Ti2AlC [P63/mmc], Ar migration by the interstitial mechanism, on the way Ar takes a site of Al and pushes that atom out, at the highest saddle for diffusion within the (001) plane, Ar next to 2 Ti and 3 Al, host Al displaced off the lattice sites
functional: r²SCAN
energy ħω of the lower of the two Ar modes transverse to the diffusion path (frozen lattice): 18 meV
upper local-mode energy ħω_⊥ of argon transverse to the path (frozen host): 23 meV